DFT results

When rhombohedral ordered AlP0.5As0.5 (space group R3m, No. 160) (-1.5% uniaxial deformation along [1-100], cell otherwise fixed) is calculated with GGA-PBEsol, the ⟨dNN⟩ is 2.380 angstrom, the minimum first-shell distance around P is 2.364 angstrom and the longest P bond length in the first coordination shell is 2.385 angstrom.
We ran GGA-PBE on a two-dimensional crystal of ordered Hf0.5Ti0.5SeTe (isotropic in-plane strain of -2%) and found that its ⟨dNN⟩ is 2.657 angstrom, its height difference Δz between the highest and lowest atoms is 3.426 angstrom, its minimum first-shell distance around Se is 2.564 angstrom and its longest Se bond length in the first coordination shell is 2.631 angstrom.
We ran GGA-PBE on tetragonal LaIn2Sn (space group P4/mmm, No. 123) (cell parameters taken from LaSnPb2) and found that its ⟨dNN⟩ is 3.480 angstrom and its ⟨dNN⟩ (In site, 12-fold coordination) is 3.484 angstrom.
We ran GGA-PBE on monoclinic HfTiCo3GeSi3 (space group Pm, No. 6) (+2.25% shear deformation between [010] and [001]) and found that its ⟨dNN⟩ is 2.390 angstrom, its minimum first-shell distance around Hf is 2.652 angstrom and its longest Hf bond length in the first coordination shell is 3.188 angstrom.
We ran GGA-PBEsol on RbBrF6 (space group R-3) (on the lattice of CsBrF6) and found that its ⟨dNN⟩ is 2.037 angstrom and its ⟨dNN⟩ (Rb site, 12-fold coordination) is 3.168 angstrom.
We ran GGA-PBEsol on trigonal ordered Sn0.5Si0.125Ge0.375 (space group P3m1, No. 156) (under biaxial strain of +3% in the (0001) plane, other dimensions fixed) and found that its ⟨dNN⟩ is 2.609 angstrom, its minimum first-shell distance around Ge is 2.485 angstrom and its longest Ge bond length in the first coordination shell is 2.691 angstrom.
When a sheet of Bi2Te3 (+0.5% biaxial strain in its plane) is calculated with GGA-PBEsol, the ⟨dNN⟩ is 3.085 angstrom, the height difference Δz between the highest and lowest atoms is 7.465 angstrom, the minimum first-shell distance around Te is 3.047 angstrom and the longest Te bond length in the first coordination shell is 3.233 angstrom.
When hexagonal YNi4B (space group P6/mmm, No. 191) (+3% uniaxial deformation along [11-20], cell otherwise fixed) is calculated with GGA-PBEsol, the ⟨dNN⟩ is 2.231 angstrom, the minimum first-shell distance around Y is 2.826 angstrom and the longest Y bond length in the first coordination shell is 3.434 angstrom.
When a sheet of LiCuBr2 (+0.5% uniaxial strain in its plane, at right angles to a shortest lattice vector) is calculated with GGA-PBE, the ⟨dNN⟩ is 2.522 angstrom, the height difference Δz between the highest and lowest atoms is 2.785 angstrom, the minimum first-shell distance around Cu is 2.522 angstrom, the longest Cu bond length in the first coordination shell is 2.524 angstrom and the in-plane lateral strain is -0.019 %.
When rhombohedral ZnPt2In3 (space group R3m, No. 160) (cell parameters taken from MgPt2In3) is calculated with GGA-PBE, the ⟨dNN⟩ is 2.737 angstrom and the ⟨dNN⟩ (Zn site, 4-fold coordination) is 2.773 angstrom.
We ran GGA-PBE on trigonal barium silicide (space group P-3m1, No. 164) (+4.5% shear deformation between [11-20] and [0001]) and found that its ⟨dNN⟩ is 2.702 angstrom, its minimum first-shell distance around Ba is 3.243 angstrom and its longest Ba bond length in the first coordination shell is 3.380 angstrom.
When tetragonal PtCoB2 (space group I-4m2, No. 119) (cell parameters taken from FeCoB2) is calculated with GGA-PBE, the ⟨dNN⟩ is 1.900 angstrom and the ⟨dNN⟩ (Pt site, 7-fold coordination) is 2.235 angstrom.
When tetragonal Pb4SnS3Se2 (space group I4mm, No. 107) (+1% uniaxial deformation along [100], cell otherwise fixed) is calculated with r²SCAN, the ⟨dNN⟩ is 2.893 angstrom, the minimum first-shell distance around Sn is 2.739 angstrom and the longest Sn bond length in the first coordination shell is 3.274 angstrom.
We ran GGA-PBEsol on InNbC2 (space group P63mc) (+2.4% biaxial strain in the (11-20) plane, other dimensions held) and found that its ⟨dNN⟩ is 2.072 angstrom, its minimum first-shell distance around C is 1.961 angstrom and its longest C bond length in the first coordination shell is 2.403 angstrom.
When rhombohedral ordered Cd0.5Zn0.5Te (space group R3m, No. 160) (+1.12% shear deformation between [1-100] and [11-20]) is calculated with GGA-PBEsol, the ⟨dNN⟩ is 2.675 angstrom, the minimum first-shell distance around Zn is 2.626 angstrom and the longest Zn bond length in the first coordination shell is 2.685 angstrom.
We ran GGA-PBE on a two-dimensional crystal of WMo2Re2S10 (isotropic in-plane strain of +2.4%) and found that its ⟨dNN⟩ is 2.406 angstrom, its height difference Δz between the highest and lowest atoms is 3.143 angstrom, its minimum first-shell distance around Re is 2.370 angstrom and its longest Re bond length in the first coordination shell is 2.502 angstrom.
When orthorhombic GaAlBP3 (space group C2221, No. 20) (+3% shear deformation between [010] and [001]) is calculated with GGA-PBE, the ⟨dNN⟩ is 2.130 angstrom, the minimum first-shell distance around P is 2.003 angstrom and the longest P bond length in the first coordination shell is 2.046 angstrom.
When tetragonal SrPbTi2O6 (space group P4/mmm, No. 123) (under biaxial strain of +1.5% in the (001) plane, other dimensions fixed) is calculated with r²SCAN, the ⟨dNN⟩ is 2.140 angstrom, the minimum first-shell distance around Sr is 2.774 angstrom and the longest Sr bond length in the first coordination shell is 2.817 angstrom.
When orthorhombic hafnium(IV) silicate (HfSiO4) (space group Cmmm, No. 65) (cell parameters taken from HfGeO4) is calculated with DFT-LDA, the ⟨dNN⟩ is 1.892 angstrom and the ⟨dNN⟩ (Si site, 6-fold coordination) is 1.882 angstrom.
We ran r²SCAN on Ti4PdPt3Sn4 (space group P-43m) (+2.25% shear strain between [110] and [001]) and found that its ⟨dNN⟩ is 2.650 angstrom, its minimum first-shell distance around Ti is 2.646 angstrom and its longest Ti bond length in the first coordination shell is 2.734 angstrom.
When Cu2InGaS4 (space group I-4) (on the lattice of Cu2InGaSe4) is calculated with GGA-PBEsol, the ⟨dNN⟩ is 2.429 angstrom and the ⟨dNN⟩ (S site, 4-fold coordination) is 2.454 angstrom.
We ran GGA-PBEsol on tetragonal Ti2ZrN3 (space group I4/mmm, No. 139) (cell parameters taken from Hf2ZrN3) and found that its ⟨dNN⟩ is 2.144 angstrom and its ⟨dNN⟩ (Ti site, 6-fold coordination) is 2.250 angstrom.
When trigonal TiReS2Se2 (space group P3m1, No. 156) (cell parameters taken from SnReS2Se2) is calculated with rev-vdW-DF2, the ⟨dNN⟩ is 2.497 angstrom and the ⟨dNN⟩ (Ti site, 6-fold coordination) is 2.540 angstrom.
When tetragonal Mn2CoGaN (space group P4/mmm, No. 123) (+6.75% shear deformation between [100] and [001]) is calculated with GGA-PBE, the ⟨dNN⟩ is 2.024 angstrom, the minimum first-shell distance around Ga is 2.584 angstrom and the longest Ga bond length in the first coordination shell is 2.764 angstrom.
When monoclinic ordered KCl0.5Br0.5 (space group C2/m, No. 12) (+4.5% shear deformation between [100] and [010]) is calculated with GGA-PBEsol, the ⟨dNN⟩ is 3.115 angstrom, the minimum first-shell distance around K is 3.075 angstrom and the longest K bond length in the first coordination shell is 3.322 angstrom.
When a sheet of ZrS2 (on the lattice of ZrSe2) is calculated with GGA-PBEsol, the ⟨dNN⟩ is 2.570 angstrom, the height difference Δz between the highest and lowest atoms is 2.793 angstrom and the ⟨dNN⟩ (S site, 3-fold coordination) is 2.570 angstrom.
When Nb7Co6 (space group R-3m) (+1% uniaxial strain along [0001], other dimensions held) is calculated with GGA-PBEsol, the ⟨dNN⟩ is 2.527 angstrom, the minimum first-shell distance around Nb is 2.504 angstrom and the longest Nb bond length in the first coordination shell is 3.127 angstrom.
We ran GGA-PBE on tetragonal WTaO4 (space group P-421m, No. 113) (cell parameters taken from WIrO4) and found that its ⟨dNN⟩ is 1.968 angstrom and its ⟨dNN⟩ (Ta site, 6-fold coordination) is 2.031 angstrom.
When W3MoSe8 (space group Pmm2) (+3% biaxial strain in the (010) plane, other dimensions held) is calculated with rev-vdW-DF2, the ⟨dNN⟩ is 2.564 angstrom, the minimum first-shell distance around Se is 2.559 angstrom and the longest Se bond length in the first coordination shell is 2.570 angstrom.
We ran r²SCAN on trigonal WSiGe (space group P3212, No. 153) (+1.5% uniaxial deformation along [0001], cell otherwise fixed) and found that its ⟨dNN⟩ is 2.635 angstrom, its minimum first-shell distance around W is 2.637 angstrom and its longest W bond length in the first coordination shell is 2.744 angstrom.
When a two-dimensional crystal of germanium(II) sulfide (GeS) (isotropic in-plane strain of -1.2%) is calculated with r²SCAN, the ⟨dNN⟩ is 2.395 angstrom, the height difference Δz between the highest and lowest atoms is 2.612 angstrom, the minimum first-shell distance around S is 2.395 angstrom and the longest S bond length in the first coordination shell is 2.412 angstrom.
We ran GGA-PBE on a two-dimensional crystal of Cu2WS2Se2 (isotropic in-plane strain of -0.8%) and found that its ⟨dNN⟩ is 2.301 angstrom, its height difference Δz between the highest and lowest atoms is 2.739 angstrom, its minimum first-shell distance around Se is 2.381 angstrom and its longest Se bond length in the first coordination shell is 2.453 angstrom.